r2SCAN meta-GGA predicts that BaAl3Si [I4mm] has an electrons per atom (filled shells, Ba 5p) of 5.9, a band centre from the Fermi level (filled shells, Ba 5p) of -13.93 eV, an electrons per atom (filled shells, Al 3p) of 2.3, a band centre from the Fermi level (filled shells, Al 3p) of -3.63 eV, an electrons per atom (filled shells, Si 3p) of 3.2 and a band centre from the Fermi level (filled shells, Si 3p) of -3.47 eV.

HSE06 hybrid DFT predicts that Y6As5F [C2/m, #12] has a calculated band gap of 0.00 eV.

r2SCAN meta-GGA predicts that magnesium hafnium zirconium carbide (MgHfZr2C) [P4/mmm, #123] has an electrons per atom (filled shells, Hf 5d) of 3.1, a band centre from the Fermi level (filled shells, Hf 5d) of -1.93 eV, an electrons per atom (filled shells, Zr 4d) of 3.1, a band centre from the Fermi level (filled shells, Zr 4d) of -1.83 eV, an electrons per atom (filled shells, C 2p) of 3.4 and a band centre from the Fermi level (filled shells, C 2p) of -3.36 eV.

r2SCAN meta-GGA gives barium yttrium protactinium oxide (Ba2YPaO6) [C2/m, #12] a volume of 16.7 Å³ per atom.

r²SCAN+rVV10 predicts that Cs2PdI2Br2 [Pmm2] has a mean electron mass of 0.87 electron masses.

r2SCAN meta-GGA gives BaSr2P2O8 [R-3m, #166] an electrons per atom (filled shells, Ba 5p) of 5.9, a band centre from the valence band top (filled shells, Ba 5p) of -9.70 eV, an electrons per atom (filled shells, P 3p) of 1.0, a band centre from the valence band top (filled shells, P 3p) of -4.62 eV, an electrons per atom (filled shells, O 2p) of 5.2 and a band centre from the valence band top (filled shells, O 2p) of -2.29 eV.

r²SCAN+rVV10 predicts that C28H24Cd2N6O12 [P-1] has a mean electron mass of 10.00 electron masses.

r2SCAN meta-GGA gives TiTaMnFe [P4mm] a states at Fermi level with spin-orbit coupling of 0.28 per eV per atom and a cohesive energy with spin-orbit coupling of 5.15 eV/atom.

r2SCAN meta-GGA gives intermetallic PdPtGa4 [P4/mmm, #123] a mean Bader basin volume (Pd) of 20.6 Å³, a mean Bader basin volume (Pt) of 23.8 Å³ and a mean Bader basin volume (Ga) of 14.9 Å³.

r2SCAN meta-GGA predicts that barium calcium palladium oxide (BaCa2PdO5) [Immm, #71] has an interband ε2 (3 eV) of 2.4 and an interband ε2 (5 eV) of 5.8.

r2SCAN meta-GGA predicts that Ba2Ag4Ga3Al [P-4m2] has a reflectance (450 nm) of 59 %, a reflectance (550 nm) of 66 %, a reflectance (633 nm) of 70 % and a reflectance (650 nm) of 69 %.

r2SCAN meta-GGA predicts that Rh2CuSi [Fm-3m] has a states at the Fermi level per eV per atom of its element (Rh 4d) of 0.50, a states at the Fermi level per eV per atom of its element (Cu 3d) of 0.17 and a states at the Fermi level per eV per atom of its element (Si 3p) of 0.096.

r2SCAN meta-GGA gives yttrium chromium platinum germanide (Y2CrPt3Ge4) [P-4m2, #115] an energy of formation of -0.86 eV per atom.

r2SCAN meta-GGA gives VW2Al8 [C2/m] (remark: metallic, and in good metals electrons carry most of the heat) a bulk over shear modulus of 1.36, a longitudinal sound speed of 6.59 km/s, a transverse sound speed of 4.02 km/s, a mean sound speed of 4.44 km/s, a Debye temperature of 538 K and a minimum lattice thermal conductivity of 1.4 W/(m K).

r2SCAN meta-GGA gives copper beryllium gallium selenide (CuBeGaSe3) [Cm, #8] a mean Bader charge (Cu) of 0.41 e, a mean Bader charge (Be) of 1.63 e, a mean Bader charge (Ga) of 1.07 e and a mean Bader charge (Se) of -1.04 e.

HSE06 hybrid DFT predicts that C10H4I2 [P21/c] has a calculated band gap of 3.39 eV.